Simulation summary

With r²SCAN, we obtain for a (001)-oriented Ir3Mg surface in #44 a surface energy of 2.28 J/m².
Calculations on dilute-limit Ir incorporation in IrTi15Si16 in #8 with r²SCAN (remark: with the Ir on Si) yield a heat of solution of the dopant of 0.11 eV, a heat of solution of the dopant at saturation of 1.74 eV, a change of volume by one atom of the dopant of 6.5 Å³ and a binding energy of the dopant with a vacancy of 0.50 eV.
With HSE, we obtain for Hf3Pb4TeO13 in #160 a calculated band gap of 2.57 eV.
Calculations on Cd4TeSe3 in #25 with r²SCAN yield a formation energy of -0.71 eV per atom.